α-cristobalite SiO2(101) with 4.9 single silanols per nm², reaction O-La(C5H5)2* + H2O → O-La(C5H5)(OH)* + CpH (co-reactant's ligand exchange; following O-H* + LaCp3 → O-La(C5H5)2* + CpH; the grafted La is bonded to two O and two OH of the surface), 1.63 nm² cell by rev-vdW-DF2//r²SCAN+rVV10 (remark: not checked against measurements) => binding energy of the reactant to the surface (negative if bound) -0.78 eV, final-state energy with the by-product desorbed, referenced to the isolated reactants 0.17 eV, reaction energy from isolated reactants to adsorbed products (before desorption) -0.19 eV, desorption energy of the gas-phase product 0.36 eV
Ge(100)-(2×1), with one H on each dimer atom, etch step (*Ge)2(*GeH)Ge• + CH3Cl(g) → (*Ge)2(*GeH)GeCl + CH3(g) (the dangling bond taking Cl from CH3Cl), 1.28 nm² cell by r²SCAN+rVV10 (remark: not checked against measurements) => adsorption energy ΔE_ads of the unreacted species (more negative = more strongly bound) -0.24 eV, ΣE(isolated products) − ΣE(isolated reactants) -0.14 eV, reaction energy from separated reactants to adsorbed products -0.18 eV, desorption energy of the gas-phase product 0.04 eV